First-principles data

Q: What does r2SCAN-D4//PBE0-D3(BJ) give for the gas-phase reaction SiH3OH → SiH2OH + H (remark: not checked against measurements)?
A: The reaction enthalpy at 298 K is 367.7 kJ/mol.

Q: What does ωB97M-V//ωB97X-D3(BJ) give for the gas-phase ligand exchange MoF6 + Al(C2H5)3 → Mo(C2H5)F5 + Al(C2H5)2F (remark: not checked against measurements)?
A: The reaction enthalpy at 298 K is -103.2 kJ/mol, the Gibbs energy of reaction at 100 °C and 1 bar is -113.0 kJ/mol, the Gibbs energy of reaction at 200 °C and 1 bar is -116.0 kJ/mol, the Gibbs energy of reaction at 300 °C and 1 bar is -118.9 kJ/mol and the Gibbs energy of reaction at 400 °C and 1 bar is -121.9 kJ/mol.

Task: estimate the ωB97M-V//ωB97X-D3(BJ) result for the gas-phase reaction in which NH₃ adds oxidatively to the acetylacetonato complex Ir(acac)(CO) to produce IrH(acac)(NH₂)(CO) (acac: acetylacetonate) (remark: this method missed its lab check on transition metals' reaction enthalpies; a species has a lower, rearranged form).
Answer: reaction enthalpy at 298 K -129.3 kJ/mol, Gibbs energy of reaction at 100 °C and 1 bar -72.3 kJ/mol, Gibbs energy of reaction at 200 °C and 1 bar -57.0 kJ/mol, Gibbs energy of reaction at 300 °C and 1 bar -41.8 kJ/mol and Gibbs energy of reaction at 400 °C and 1 bar -26.9 kJ/mol

Q: What does r2SCAN-D4//PBE0-D3(BJ) give for the gas-phase reaction Sn(OiPr)4 → Sn(OH)(OiPr)3 + propene (remark: not checked against measurements)?
A: The reaction enthalpy at 298 K is 67.4 kJ/mol.

Task: estimate the ωB97M-V//ωB97X-D3(BJ) result for the gas-phase silylation TaCl5 + SiH4 → Ta(SiH3)Cl4 + HCl (remark: not checked against measurements).
Answer: reaction enthalpy at 298 K 117.3 kJ/mol, Gibbs energy of reaction at 100 °C and 1 bar 110.4 kJ/mol, Gibbs energy of reaction at 200 °C and 1 bar 108.7 kJ/mol, Gibbs energy of reaction at 300 °C and 1 bar 106.9 kJ/mol and Gibbs energy of reaction at 400 °C and 1 bar 105.0 kJ/mol

Task: estimate the ωB97M-V//ωB97X-D3(BJ) result for the gas-phase abstraction pathway from WF₆ + CH₃ to WF₅ + CH₃F (remark: this method missed its lab check on transition metals' reaction enthalpies; strong spin-orbit coupling is left out).
Answer: reaction enthalpy at 298 K 24.5 kJ/mol, Gibbs energy of reaction at 100 °C and 1 bar 6.6 kJ/mol, Gibbs energy of reaction at 200 °C and 1 bar 2.7 kJ/mol, Gibbs energy of reaction at 300 °C and 1 bar -0.6 kJ/mol and Gibbs energy of reaction at 400 °C and 1 bar -3.7 kJ/mol

Task: estimate the rev-vdW-DF2//PBE0-D3(BJ) result for the gas-phase reaction CH3NC(CH3)NCO → CH3NCCH2 + NHCO (remark: not checked against measurements).
Answer: reaction enthalpy at 298 K 116.2 kJ/mol

Q: What does CCSD(T)//PBE0-D3(BJ) give for the gas-phase reaction Zn(OEt)2 + NH3 → Zn(NH2)(OEt) + EtOH (remark: not checked against measurements)?
A: The reaction enthalpy at 298 K is 17.9 kJ/mol.

Task: estimate the CCSD(T)//ωB97X-D3(BJ) result for the gas-phase ligand exchange RhCl3 + AlH3 → RhHCl2 + AlH2Cl (remark: not checked against measurements; a ground state's spin is unsure; a large T1 diagnostic).
Answer: reaction enthalpy at 298 K -183.3 kJ/mol

Q: What does CCSD(T)//PBE0-D3(BJ) give for the gas-phase reaction Ge(nPr)4 → GeH(nPr)3 + propene (remark: not checked against measurements)?
A: The reaction enthalpy at 298 K is 107.2 kJ/mol.

Q: What does PBE0-D3(BJ) give for the gas-phase reaction GeH3(CF3) → GeH2 + CHF3 (remark: not checked against measurements)?
A: The reaction enthalpy at 298 K is 122.9 kJ/mol and the reaction entropy at 298 K and 1 bar is 154 J/(mol K).

Task: estimate the PBE0-D3(BJ) result for the gas-phase reaction GeCl3(NEt2) → GeCl3(NHEt) + C2H4 (remark: not checked against measurements).
Answer: reaction enthalpy at 298 K 88.8 kJ/mol and reaction entropy at 298 K and 1 bar 169 J/(mol K)

Task: estimate the r2SCAN-D4//PBE0-D3(BJ) result for the gas-phase reaction Ge(OiPr)4 + HF → GeF(OiPr)3 + iPrOH (remark: not checked against measurements).
Answer: reaction enthalpy at 298 K -23.6 kJ/mol

Q: What does ωB97M(2)//PBE0-D3(BJ) give for the gas-phase reaction AlH2(CH3CH(CH3)O) → AlH(CH3CH(CH3)O) + H (remark: not checked against measurements)?
A: The reaction enthalpy at 298 K is 355.5 kJ/mol.

Q: What does CCSD(T)//PBE0-D3(BJ) give for the gas-phase reaction Ru(EtCp)(dmpd) + NH3 → Ru(dmpd)(NH2) + EtCpH (dmpd: 2,4-dimethylpentadienyl) (remark: not checked against measurements)?
A: The reaction enthalpy at 298 K is 254.8 kJ/mol.

Q: What does ωB97M-V//ωB97X-D3(BJ) give for the insertion channel of the gas-phase SiH₂ + Ta(CH₃)₃Cl₂ reaction leading to Ta(SiH₂CH₃)(CH₃)₂Cl₂ (remark: this method missed its lab check on transition metals' reaction enthalpies)?
A: The reaction enthalpy at 298 K is -221.8 kJ/mol, the Gibbs energy of reaction at 100 °C and 1 bar is -166.3 kJ/mol, the Gibbs energy of reaction at 200 °C and 1 bar is -151.4 kJ/mol, the Gibbs energy of reaction at 300 °C and 1 bar is -136.6 kJ/mol and the Gibbs energy of reaction at 400 °C and 1 bar is -121.9 kJ/mol.

Q: What does ωB97M-V//PBE0-D3(BJ) give for the gas-phase reaction Ir(hfac)(cod) + H2 → IrH(cod) + Hhfac (cod: 1,5-cyclooctadiene, hfac: hexafluoroacetylacetonato) (remark: not checked against measurements)?
A: The reaction enthalpy at 298 K is 208.3 kJ/mol, the Gibbs energy of reaction at 298 K and 1 bar is 181 kJ/mol, the Gibbs energy of reaction at 500 K and 1 bar is 161 kJ/mol and the Gibbs energy of reaction at 700 K and 1 bar is 142 kJ/mol.

Q: What does rev-vdW-DF2//PBE0-D3(BJ) give for the gas-phase reaction Si3H8 → SiH3SiHSiH3 + H (remark: not checked against measurements)?
A: The reaction enthalpy at 298 K is 355.3 kJ/mol.

Task: estimate the ωB97M-V//PBE0-D3(BJ) result for the gas-phase reaction SiCl3OCH3 → SiHCl3 + HCHO.
Answer: reaction enthalpy at 298 K 199.7 kJ/mol

Q: What does CCSD(T)//PBE0-D3(BJ) give for the gas-phase reaction CH3CCN(CH3)CH3 → CH3CCNCH3 + CH3?
A: The reaction enthalpy at 298 K is 275.1 kJ/mol.

Task: estimate the optB88-vdW//PBE0-D3(BJ) result for the gas-phase reaction CH3N(CH3)CHCHN(CH3)CH3 → CH3N(CH3)CCH + HN(CH3)2 (remark: not checked against measurements).
Answer: reaction enthalpy at 298 K 163.9 kJ/mol

Q: What does CCSD(T)//PBE0-D3(BJ) give for the gas-phase reaction SiMe3(OEt) + HF → SiMe2F(OEt) + CH4?
A: The reaction enthalpy at 298 K is -160.8 kJ/mol.

Task: estimate the r2SCAN-D4//PBE0-D3(BJ) result for the gas-phase reaction WO2Cl2 → WOCl2 + O (remark: not checked against measurements; a ground state's spin is unsure).
Answer: reaction enthalpy at 298 K 701.5 kJ/mol

Task: estimate the ωB97M-V//PBE0-D3(BJ) result for the gas-phase reaction Nb(NMe2)5 + H2 → NbH(NMe2)4 + HNMe2 (remark: not checked against measurements).
Answer: reaction enthalpy at 298 K 48.2 kJ/mol, Gibbs energy of reaction at 298 K and 1 bar 22 kJ/mol, Gibbs energy of reaction at 500 K and 1 bar 6 kJ/mol and Gibbs energy of reaction at 700 K and 1 bar -8 kJ/mol

Q: What does PBE0-D3(BJ)//ωB97X-D3(BJ) give for the gas-phase reaction MoO2Br2 + cyclo[NHSiH2NHSiH2] → MoO(cyclo[NSiH2NHSiH2])(OH)Br2 (second reactant: a molecular model of a silazane ring of two Si; surface modeled: silicon nitride) (remark: not checked against measurements; a structure keeps a stray imaginary mode)?
A: The reaction enthalpy at 298 K is -10.4 kJ/mol.

Q: What does PW6B95-D3(BJ)//ωB97X-D3(BJ) give for the gas-phase protolysis Ru(C2H5)Cp(CO)2 + HCl → RuCpCl(CO)2 + C2H6 (remark: the same calculation in ωB97M-V missed its lab check on transition metals' reaction enthalpies)?
A: The reaction enthalpy at 298 K is -99.7 kJ/mol.

Q: What does RPBE//PBE0-D3(BJ) give for the gas-phase reaction CH3CH(CH3)NCHCH3 → CH3CHCH3 + CH3CHN (remark: not checked against measurements)?
A: The reaction enthalpy at 298 K is 259.8 kJ/mol.

Q: What does PBE0-D3(BJ)//ωB97X-D3(BJ) give for the reaction TaBr₅(g) + SiH₂Cl₂(g) → Ta(SiHCl₂)Br₄(g) + HBr(g) (remark: not checked against measurements)?
A: The reaction enthalpy at 298 K is 100.1 kJ/mol.

Q: What does r2SCAN-D4//ωB97X-D3(BJ) give for the gas-phase protolysis MoO2Cl2 + CH3OH → MoO2(CH3O)Cl + HCl (remark: the same calculation in ωB97M-V missed its lab check on transition metals' reaction enthalpies)?
A: The reaction enthalpy at 298 K is 1.6 kJ/mol.

Task: estimate the CCSD(T)//PBE0-D3(BJ) result for the gas-phase reaction CoI2 → Co + I2 (remark: not checked against measurements; spin-orbit coupling is treated only roughly).
Answer: reaction enthalpy at 298 K 377.3 kJ/mol

Q: What does rev-vdW-DF2//PBE0-D3(BJ) give for the gas-phase reaction Al(CH3CH(CH2)CH3)2(CH2CHCH2) → Al(CH3CH(CH2)CH3)2 + CH2CHCH2 (remark: not checked against measurements)?
A: The reaction enthalpy at 298 K is 268.8 kJ/mol.

Q: What does PW6B95-D3(BJ)//ωB97X-D3(BJ) give for the gas-phase reaction Ru(chd)(CO)2 + Si(OH)(CH3)(OSiH3)2 → RuH(OSi(CH3)(OSiH3)2)(chd)(CO)2 (second reactant: a molecular model of a silanol beside a methyl; surface modeled: a low-k organosilicate; chd: 1,3-cyclohexadiene) (remark: not checked against measurements; the new group bends back onto the metal, which a surface may not allow)?
A: The reaction enthalpy at 298 K is -49.4 kJ/mol.